Calculated properties

rhombohedral Ba2Mg6AgAl (R-3m, No. 166) was studied in r²SCAN, where its free-carrier plasma frequency equals 2.80 eV, its √⟨v_F²⟩ equals 4.38 ×10⁵ m/s, its electrical resistivity times electron MFP equals 28.2 ×10⁻¹⁶ Ω m², its smallest principal plasma frequency equals 2.09 eV, its largest principal plasma frequency equals 3.10 eV and its ρ × λ (best axis) equals 23.6 ×10⁻¹⁶ Ω m².
Zr2CN (P4/mmm) was studied in r²SCAN, where its free-carrier plasma frequency equals 6.16 eV, its √⟨v_F²⟩ equals 8.79 ×10⁵ m/s, its electrical resistivity times electron MFP equals 11.5 ×10⁻¹⁶ Ω m², its smallest principal plasma frequency equals 6.02 eV, its largest principal plasma frequency equals 6.44 eV and its ρ × λ (best axis) equals 10.9 ×10⁻¹⁶ Ω m².
orthorhombic La11Ni4Ag9 (Cmmm, No. 65) was studied in r²SCAN, where its free-carrier plasma frequency equals 2.51 eV, its √⟨v_F²⟩ equals 2.69 ×10⁵ m/s, its electrical resistivity times electron MFP equals 22.8 ×10⁻¹⁶ Ω m², its smallest principal plasma frequency equals 1.99 eV, its largest principal plasma frequency equals 3.21 eV and its ρ × λ (best axis) equals 15.5 ×10⁻¹⁶ Ω m².
Within r²SCAN, monoclinic Mo3Al2GeSi3 (C2, No. 5) is found to have a free-carrier plasma frequency of 2.67 eV, a √⟨v_F²⟩ of 2.67 ×10⁵ m/s, an electrical resistivity times electron MFP of 21.2 ×10⁻¹⁶ Ω m², a smallest principal plasma frequency of 2.12 eV, a largest principal plasma frequency of 3.47 eV and a ρ × λ (best axis) of 14.0 ×10⁻¹⁶ Ω m².
Within r²SCAN, hexagonal YZrRh (P-62m, No. 189) is found to have a free-carrier plasma frequency of 3.05 eV, a √⟨v_F²⟩ of 2.75 ×10⁵ m/s, an electrical resistivity times electron MFP of 15.6 ×10⁻¹⁶ Ω m², a smallest principal plasma frequency of 2.67 eV, a largest principal plasma frequency of 3.68 eV and a ρ × λ (best axis) of 10.2 ×10⁻¹⁶ Ω m².
Within r²SCAN, Rb3GaPb4 (Pmmn) is found to have a free-carrier plasma frequency of 2.62 eV, a √⟨v_F²⟩ of 5.90 ×10⁵ m/s, an electrical resistivity times electron MFP of 43.5 ×10⁻¹⁶ Ω m², a smallest principal plasma frequency of 0.51 eV, a largest principal plasma frequency of 3.66 eV and a ρ × λ (best axis) of 21.2 ×10⁻¹⁶ Ω m².
Within r²SCAN, tetragonal Mg2FeRh3 (P4/mmm, No. 123) is found to have a free-carrier plasma frequency of 5.15 eV, a √⟨v_F²⟩ of 7.05 ×10⁵ m/s, an electrical resistivity times electron MFP of 13.2 ×10⁻¹⁶ Ω m², a smallest principal plasma frequency of 2.85 eV, a largest principal plasma frequency of 5.97 eV and a ρ × λ (best axis) of 9.87 ×10⁻¹⁶ Ω m².
orthorhombic Y2ZnB2 (Cmmm, No. 65) was studied in r²SCAN, where its free-carrier plasma frequency equals 4.59 eV, its √⟨v_F²⟩ equals 4.82 ×10⁵ m/s, its electrical resistivity times electron MFP equals 12.1 ×10⁻¹⁶ Ω m², its smallest principal plasma frequency equals 3.50 eV, its largest principal plasma frequency equals 5.82 eV and its ρ × λ (best axis) equals 7.66 ×10⁻¹⁶ Ω m².
Within r²SCAN, WMoNi2P4 (P-6m2) is found to have a free-carrier plasma frequency of 3.45 eV, a √⟨v_F²⟩ of 4.99 ×10⁵ m/s, an electrical resistivity times electron MFP of 21.1 ×10⁻¹⁶ Ω m², a smallest principal plasma frequency of 3.38 eV, a largest principal plasma frequency of 3.59 eV and a ρ × λ (best axis) of 20.5 ×10⁻¹⁶ Ω m².
Within r²SCAN+U, triclinic CuFe(PO4)2 (P1, No. 1) is found to have a free-carrier plasma frequency of 0.35 eV, a √⟨v_F²⟩ of 0.74 ×10⁵ m/s, an electrical resistivity times electron MFP of 336 ×10⁻¹⁶ Ω m², a smallest principal plasma frequency of 0.18 eV, a largest principal plasma frequency of 0.53 eV and a ρ × λ (best axis) of 159 ×10⁻¹⁶ Ω m².
Within r²SCAN, tetragonal Ni2Zr3B2N3 (I4/mmm, No. 139) is found to have a free-carrier plasma frequency of 3.84 eV, a √⟨v_F²⟩ of 4.65 ×10⁵ m/s, an electrical resistivity times electron MFP of 16.4 ×10⁻¹⁶ Ω m², a smallest principal plasma frequency of 2.21 eV, a largest principal plasma frequency of 4.44 eV and a ρ × λ (best axis) of 12.6 ×10⁻¹⁶ Ω m².
tetragonal Sn2SbTe (I41/amd, No. 141) was studied in r²SCAN+rVV10, where its free-carrier plasma frequency equals 5.76 eV, its √⟨v_F²⟩ equals 10.2 ×10⁵ m/s, its electrical resistivity times electron MFP equals 16.1 ×10⁻¹⁶ Ω m², its smallest principal plasma frequency equals 4.66 eV, its largest principal plasma frequency equals 6.24 eV and its ρ × λ (best axis) equals 14.1 ×10⁻¹⁶ Ω m².
orthorhombic Mg5Rh6Sb (Immm, No. 71) was studied in r²SCAN, where its free-carrier plasma frequency equals 4.83 eV, its √⟨v_F²⟩ equals 6.61 ×10⁵ m/s, its electrical resistivity times electron MFP equals 14.4 ×10⁻¹⁶ Ω m², its smallest principal plasma frequency equals 4.60 eV, its largest principal plasma frequency equals 4.99 eV and its ρ × λ (best axis) equals 13.4 ×10⁻¹⁶ Ω m².
tetragonal LaMg2AuSn (I4mm, No. 107) was studied in r²SCAN, where its free-carrier plasma frequency equals 3.47 eV, its √⟨v_F²⟩ equals 5.30 ×10⁵ m/s, its electrical resistivity times electron MFP equals 23.0 ×10⁻¹⁶ Ω m², its smallest principal plasma frequency equals 2.65 eV, its largest principal plasma frequency equals 3.81 eV and its ρ × λ (best axis) equals 20.2 ×10⁻¹⁶ Ω m².
rhombohedral ZrTi2Ni9 (R-3m, No. 166) was studied in r²SCAN, where its free-carrier plasma frequency equals 1.99 eV, its √⟨v_F²⟩ equals 2.73 ×10⁵ m/s, its electrical resistivity times electron MFP equals 47.3 ×10⁻¹⁶ Ω m², its smallest principal plasma frequency equals 1.89 eV, its largest principal plasma frequency equals 2.17 eV and its ρ × λ (best axis) equals 31.9 ×10⁻¹⁶ Ω m².
Within r²SCAN+U, Sr2FeAlO6 (P4/mmm) is found to have a free-carrier plasma frequency of 2.92 eV, a √⟨v_F²⟩ of 3.66 ×10⁵ m/s, an electrical resistivity times electron MFP of 24.7 ×10⁻¹⁶ Ω m², a smallest principal plasma frequency of 1.81 eV, a largest principal plasma frequency of 3.35 eV and a ρ × λ (best axis) of 20.7 ×10⁻¹⁶ Ω m².
Within r²SCAN+rVV10, tetragonal Cs3In2Cl7 (I4/mmm, No. 139) is found to have a free-carrier plasma frequency of 2.36 eV, a √⟨v_F²⟩ of 6.34 ×10⁵ m/s, an electrical resistivity times electron MFP of 60.8 ×10⁻¹⁶ Ω m², a smallest principal plasma frequency of 0.03 eV, a largest principal plasma frequency of 2.89 eV and a ρ × λ (best axis) of 40.6 ×10⁻¹⁶ Ω m².
orthorhombic Zr4PtZn3 (Pmm2, No. 25) was studied in r²SCAN, where its free-carrier plasma frequency equals 3.07 eV, its √⟨v_F²⟩ equals 3.07 ×10⁵ m/s, its electrical resistivity times electron MFP equals 17.0 ×10⁻¹⁶ Ω m², its smallest principal plasma frequency equals 1.79 eV, its largest principal plasma frequency equals 3.86 eV and its ρ × λ (best axis) equals 11.7 ×10⁻¹⁶ Ω m².
Sc4GeS2 (Cmcm) was studied in r²SCAN, where its free-carrier plasma frequency equals 2.41 eV, its √⟨v_F²⟩ equals 2.57 ×10⁵ m/s, its electrical resistivity times electron MFP equals 23.5 ×10⁻¹⁶ Ω m², its smallest principal plasma frequency equals 1.97 eV, its largest principal plasma frequency equals 2.70 eV and its ρ × λ (best axis) equals 19.1 ×10⁻¹⁶ Ω m².
Within r²SCAN, monoclinic Y3ZnAl3 (C2/m, No. 12) is found to have a free-carrier plasma frequency of 2.32 eV, a √⟨v_F²⟩ of 3.13 ×10⁵ m/s, an electrical resistivity times electron MFP of 30.4 ×10⁻¹⁶ Ω m², a smallest principal plasma frequency of 2.11 eV, a largest principal plasma frequency of 2.56 eV and a ρ × λ (best axis) of 25.7 ×10⁻¹⁶ Ω m².
BaSrZn3 (Cmcm) was studied in r²SCAN+rVV10, where its free-carrier plasma frequency equals 3.56 eV, its √⟨v_F²⟩ equals 4.24 ×10⁵ m/s, its electrical resistivity times electron MFP equals 18.0 ×10⁻¹⁶ Ω m², its smallest principal plasma frequency equals 2.44 eV, its largest principal plasma frequency equals 4.22 eV and its ρ × λ (best axis) equals 13.4 ×10⁻¹⁶ Ω m².
AgCuIrF6 (P42nm) was studied in r²SCAN, where its free-carrier plasma frequency equals 0.49 eV, its √⟨v_F²⟩ equals 0.59 ×10⁵ m/s, its electrical resistivity times electron MFP equals 132 ×10⁻¹⁶ Ω m², its smallest principal plasma frequency equals 0.28 eV, its largest principal plasma frequency equals 0.56 eV and its ρ × λ (best axis) equals 100 ×10⁻¹⁶ Ω m².
Within r²SCAN, Ta6MoIr (I4/mmm) is found to have a free-carrier plasma frequency of 5.73 eV, a √⟨v_F²⟩ of 6.80 ×10⁵ m/s, an electrical resistivity times electron MFP of 10.9 ×10⁻¹⁶ Ω m², a smallest principal plasma frequency of 4.39 eV, a largest principal plasma frequency of 6.29 eV and a ρ × λ (best axis) of 9.02 ×10⁻¹⁶ Ω m².
C14 MoBe2 (P63/mmc) was studied in r²SCAN, where its free-carrier plasma frequency equals 3.79 eV, its √⟨v_F²⟩ equals 4.12 ×10⁵ m/s, its electrical resistivity times electron MFP equals 15.5 ×10⁻¹⁶ Ω m², its smallest principal plasma frequency equals 3.37 eV, its largest principal plasma frequency equals 4.51 eV and its ρ × λ (best axis) equals 11.4 ×10⁻¹⁶ Ω m².
Cu5Sb2 (Ibam) was studied in r²SCAN, where its free-carrier plasma frequency equals 5.00 eV, its √⟨v_F²⟩ equals 6.97 ×10⁵ m/s, its electrical resistivity times electron MFP equals 14.5 ×10⁻¹⁶ Ω m², its smallest principal plasma frequency equals 4.85 eV, its largest principal plasma frequency equals 5.28 eV and its ρ × λ (best axis) equals 13.1 ×10⁻¹⁶ Ω m².
Within r²SCAN, orthorhombic MgRhZn (Imma, No. 74) is found to have a free-carrier plasma frequency of 5.39 eV, a √⟨v_F²⟩ of 6.86 ×10⁵ m/s, an electrical resistivity times electron MFP of 12.3 ×10⁻¹⁶ Ω m², a smallest principal plasma frequency of 3.64 eV, a largest principal plasma frequency of 6.30 eV and a ρ × λ (best axis) of 9.32 ×10⁻¹⁶ Ω m².
HfV4In (F-43m) was studied in r²SCAN, where its free-carrier plasma frequency equals 3.20 eV, its √⟨v_F²⟩ equals 2.69 ×10⁵ m/s and its electrical resistivity times electron MFP equals 14.7 ×10⁻¹⁶ Ω m².
monoclinic Y2Pt3Ga9 (C2/c, No. 15) was studied in r²SCAN, where its free-carrier plasma frequency equals 2.14 eV, its √⟨v_F²⟩ equals 2.67 ×10⁵ m/s, its electrical resistivity times electron MFP equals 30.9 ×10⁻¹⁶ Ω m², its smallest principal plasma frequency equals 2.01 eV, its largest principal plasma frequency equals 2.30 eV and its ρ × λ (best axis) equals 28.1 ×10⁻¹⁶ Ω m².
Within r²SCAN, tetragonal Ti2Pd9Te (P4/mmm, No. 123) is found to have a free-carrier plasma frequency of 3.07 eV, a √⟨v_F²⟩ of 3.21 ×10⁵ m/s, an electrical resistivity times electron MFP of 19.9 ×10⁻¹⁶ Ω m², a smallest principal plasma frequency of 2.02 eV, a largest principal plasma frequency of 3.47 eV and a ρ × λ (best axis) of 15.8 ×10⁻¹⁶ Ω m².
Within r²SCAN, orthorhombic GdPd2Ge (Pnma, No. 62) is found to have a free-carrier plasma frequency of 2.37 eV, a √⟨v_F²⟩ of 3.15 ×10⁵ m/s, an electrical resistivity times electron MFP of 30.4 ×10⁻¹⁶ Ω m², a smallest principal plasma frequency of 1.81 eV, a largest principal plasma frequency of 2.79 eV and a ρ × λ (best axis) of 22.5 ×10⁻¹⁶ Ω m².
Within r²SCAN, monoclinic Hf2Ni3Cu2 (C2/m, No. 12) is found to have a free-carrier plasma frequency of 3.64 eV, a √⟨v_F²⟩ of 3.19 ×10⁵ m/s, an electrical resistivity times electron MFP of 13.0 ×10⁻¹⁶ Ω m², a smallest principal plasma frequency of 2.81 eV, a largest principal plasma frequency of 4.03 eV and a ρ × λ (best axis) of 10.7 ×10⁻¹⁶ Ω m².
Within r²SCAN, hexagonal NiZn15 (P-6m2, No. 187) is found to have a free-carrier plasma frequency of 6.72 eV, a √⟨v_F²⟩ of 11.6 ×10⁵ m/s, an electrical resistivity times electron MFP of 13.4 ×10⁻¹⁶ Ω m², a smallest principal plasma frequency of 6.71 eV, a largest principal plasma frequency of 6.72 eV and a ρ × λ (best axis) of 13.3 ×10⁻¹⁶ Ω m².